{"formula": "dissociative electron attachment to gas-phase SiF2Cl2 yielding F⁻ and SiFCl2", "xc": "PBE0-D3(BJ)//ωB97X-D3(BJ)", "remark": "not checked against measurements", "0 K thermochemical threshold energy [eV]": 3.26}
{"formula": "gas-phase ion-pair formation e⁻ + Ru(MeCp)(dmpd) → Ru(dmpd)⁺ + MeCp⁻ + e⁻", "case": "dmpd: 2,4-dimethylpentadienyl", "xc": "ωB97M-V//ωB97X-D3(BJ)", "remark": "not checked against measurements", "0 K thermochemical threshold energy [eV]": 9.32}
{"formula": "silver at the Σ19 (116)[1-10] symmetric tilt boundary of body-centered cubic Mo", "case": "solute replacing Mo at 1.6 Å from the GB plane, coverage of 1 atom per 0.61 nm²", "xc": "DFT (r2SCAN)", "remark": "this method missed its lab check", "solute binding energy relative to a substitutional site in bulk Mo, negative if bound [eV]": -1.28}
{"formula": "aqueous oxidation of the Si-Si bond of Si(OH)-Si under the dimer of a nine-atom cage cut from Si(100) and capped with H (a cluster model of silicon) by peracetic acid", "case": "stepwise oxidative pathway, 1 M etchant, 3 added explicit waters", "xc": "r²SCAN-D4/SMD//B3LYP-D4", "remark": "this method missed its lab check", "Gibbs energy of activation at 25 °C taken as the largest increase from the reactants or any preceding minimum [kJ/mol]": 60.3, "log10 of the Eyring rate constant per bond (s⁻¹) at 25 °C and 1 M etchant": 2.2}
{"formula": "the gas-phase dissociative ionization e⁻ + YMe2(OH) → YMe(OH) + CH3⁺ + 2 e⁻", "xc": "ωB97M-V//ωB97X-D3(BJ)", "remark": "not checked against measurements", "0 K thermochemical threshold energy [eV]": 12.59}
{"formula": "one Pb atom on a free-standing trigonal-prismatic (1H) WSe2 monolayer missing one Se atom from its upper face", "case": "at the first-order saddle point of the penetration path", "xc": "r²SCAN+rVV10", "z − z_mid, with z_mid the mid-plane of the sheet [Å]": -1.63, "Bader charge on the Pb atom [e]": 0.46, "atomic moment of lead by Hirshfeld analysis [Bohr magnetons]": 0.18, "net spin moment [Bohr magnetons]": 2, "shortest Pb–Se interatomic distance [Å]": 2.48, "shortest Pb–W interatomic distance [Å]": 2.69}
{"formula": "HfSi", "sg": "Pnma", "case": "(101) surface, outer planes as cut: Si/Hf/Hf/Hf at depths of 0.0/0.1/1.1/1.5 Å, axes: 6.9 × 3.8 × 5.2 Å", "xc": "optB88-vdW//rev-vdW-DF2", "remark": "not checked against measurements", "WF [eV]": 4.42}
{"formula": "beta-Ga2O3", "sg": "C2/m", "case": "interstitial Li, charge +1", "xc": "DFT (r2SCAN)", "remark": "such values missed their lab check", "average change in oxygen 1s binding energy from its perfect-crystal value for 3 atoms 1.8 Å from the defect center (initial-state approximation) [eV]": 0.56, "initial-state ΔBE(O 1s) vs. defect-free crystal (single atom at r = 2.2 Å from defect center) [eV]": 0.39, "average change in oxygen 1s binding energy from its perfect-crystal value for 3 atoms 3.0 Å from the defect center (initial-state approximation) [eV]": 0.37, "average change in oxygen 1s binding energy from its perfect-crystal value for 2 atoms 3.4 Å from the defect center (initial-state approximation) [eV]": 0.30, "average change in oxygen 1s binding energy from its perfect-crystal value for 2 atoms 3.7 Å from the defect center (initial-state approximation) [eV]": 0.56}